Calculated properties

ordered W$_{0.5}$Mo$_{0.5}$O$_{3}$ (space group P4mm, no. 99), (001) plane strained biaxially by -2.4% / PET-OMat-S (machine-learned potential) (remark: without LO-TO splitting) / highest-frequency Γ mode without LO–TO splitting: 1041 cm⁻¹
ordered Si$_{3.5}$Ge$_{0.5}$C$_{3}$ (space group Cm, no. 8) / GFN1-xTB (tight binding) (remark: without LO-TO splitting) / highest-frequency Γ mode without LO–TO splitting: 826 cm⁻¹
ordered In$_{0.5}$Ga$_{0.5}$Se (space group I222, no. 23) / SevenNet-0 (machine-learned potential) (remark: without LO-TO splitting) / highest-frequency Γ mode without LO–TO splitting: 237 cm⁻¹
NaCl-type indium monotelluride, (001) plane strained biaxially by +1% / LDA (remark: without LO-TO splitting) / highest-frequency Γ mode without LO–TO splitting: 103 cm⁻¹